Computed values

aqueous-phase In–O bond scission in the In2O3 cluster model In(OH)2(H2O)-OIn(OH)2(H2O) by CH3COOH (3 extra explicit H2O, [etchant] = 1 M, incoming ligand coordinates to the metal first) was studied in ωB97M-V/C-PCM//B3LYP-D4 (remark: this method missed its lab check; the change with temperature is unreliable; the metal has fewer neighbors than in many solids, so may react far more easily than its film; the metal may hold too few waters; ωB97M-V's barriers on metals are below measured ones; forms with a further bridge, which can be much lower, were left out), where its log10 of the per-bond transition state theory rate in s⁻¹ at 80 °C in 1 M etchant equals 6.3.

Within RPBE//rev-vdW-DF2, TaF3 adsorbed on Al-terminated Al3Ta(110) (remark: the same calculation in rev-vdW-DF2 missed its lab check on binding energies) is found to have a G_ads (harmonic), 10 Pa, 200 °C of -1.02 eV, a G_ads (harmonic), 10 Pa, 300 °C of -0.75 eV and a G_ads (harmonic), 10 Pa, 400 °C of -0.48 eV.

Within HSE06, hydrogen interstitial near the interface between monoclinic HfO2(001) and amorphous SiO2 (0.6 Å into the monoclinic HfO2 from interface 2, bonded to 1 O at charge +2, bonded to 1 Hf + 1 Si at charge -1, Fermi level at the VBM of monoclinic HfO2, against H2 molecules) (remark: one site in one model; its depth differs with its charge; not checked against measurements) is found to have a defect formation energy in charge state +1 of -2.96 eV and a defect formation energy in charge state -1 of 5.43 eV.

an isolated pair of neutral He and Ta atoms (lowest electronic state found, head-on collision, by centre-of-mass energy) was studied in scalar-relativistic CCSD(T) (remark: not checked against measurements), where its minimum internuclear distance at a collision energy of 300 eV equals 0.4689 Å, its minimum internuclear distance at a collision energy of 1000 eV equals 0.2959 Å and its minimum internuclear distance at a collision energy of 3000 eV equals 0.1822 Å.